Calculated properties

crystal  space group  case  method  remark  formation energy [eV per atom]  experimental value
BiRh4ZrLi2  R-3m, rhombohedral  -  PET-OMAD-S (machine-learned potential)  -  -0.48  -
ordered Sn0.375Si0.625  Cm, monoclinic  -  SCAN  -  0.24  -
MoWS2Se2  Cm, monoclinic  2D slab, 1 layer  PET-OMat-S+D3(BJ) (machine-learned potential)  -  -0.71  -
NaLiPNbS6  R3, rhombohedral  -  r²SCAN  doubtful: it includes the strain energy of another functional's geometry  -0.80  -
Ti2HfSr3O9  P-3m1, trigonal  -  r²SCAN  doubtful: it includes the strain energy of another functional's geometry  -3.55  -
Ni2SiGe  Pmc21  -  GGA-PBE  -  -0.39  -
ZrTi3Se7Te  -  2D slab  GGA-PBEsol  -  -1.10  -
ordered Sn1.5Si5.5C  Cm, monoclinic  -  MACE-MPA-0 (machine-learned potential)  -  0.29  -
GaAlLi2Te4  I-4, tetragonal  -  MS2  doubtful: it includes the strain energy of another functional's geometry  -0.72  -
ordered In0.75Ga0.25Sb  P-43m, cubic  -  GGA-PBEsol  -  -0.07  -
TiHfPb2O6  I4/m, tetragonal  -  SCAN  doubtful: it includes the strain energy of another functional's geometry  -2.68  -
w-boron nitride  -  -  MS2  doubtful: it includes the strain energy of another functional's geometry  -1.28  formation enthalpy -262 kJ/mol (w-BN (wurtzitic), 298 K, derived from measured w-BN to h-BN transformation enthalpy, differential scanning calorimetry)
Y2AlGaO6  R-3  -  PW91  -  -3.01  -
InAl2PAs2  Cm  -  SevenNet-0+D3(BJ) (machine-learned potential)  -  -0.39  -
TaNbCN  P-6  -  GGA-PBEsol  -  -0.79  -
Hf3ZrS5Se3  Cm  -  r²SCAN+D3(BJ)  -  -1.76  -
W3S4Se2  Cm, monoclinic  2D slab, 1 layer  r²SCAN+D3(BJ)  -  -0.77  -
ordered Sr0.75Ca0.25  P63/mmc, hexagonal  -  PET-OMAD-S (machine-learned potential)  -  0.01  -
Ni3Pd2Pt2IrSi4  Pm, monoclinic  -  GGA-PBE  -  -0.58  -
Nb3TaPN3  Pm, monoclinic  -  GGA-PBEsol  -  -1.08  -
HfTaS2Se2  Pm  -  GGA-PBEsol  doubtful: it includes the strain energy of another functional's geometry  -1.18  -
WZrSi  P-62m, hexagonal  -  r²SCAN  -  -0.55  -
GaIn4AlSe6  -  2D slab  MACE-MPA-0+D3(BJ) (machine-learned potential)  -  -0.49  -
cadmium chloride  R-3m, rhombohedral  2D slab, 1 layer  WC  doubtful: it includes the strain energy of another functional's geometry  -1.13  -
Mo2W2Se3Te5  Pm, monoclinic  -  r²SCAN+D3(BJ)  -  -0.32  -
magnesium metagermanate  C2/m, monoclinic  -  GGA-PBE  -  -1.94  MgGeO3 (phase not stated): formation enthalpy -1208.3 kJ/mol (298 K)
vacancy-ordered double perovskite cesium chloroplatinate  -  -  r²SCAN+SOC  -  -1.53  -
Zn4HgSe4Te  Imm2, orthorhombic  -  r²SCAN+D4  doubtful: it includes the strain energy of another functional's geometry  -0.63  -
scandium aluminate  C2/m, monoclinic  -  AM05  -  -3.27  -
ordered Hf0.5Zr0.5O2  P21, monoclinic  -  r²SCAN  -  -3.86  -
anti-CdI2-type dititanium oxide  P-3m1, trigonal  -  LDA  doubtful: it includes the strain energy of another functional's geometry  -2.08  -
PbSnSi2Ge4  I-4, tetragonal  -  r²SCAN  -  0.10  -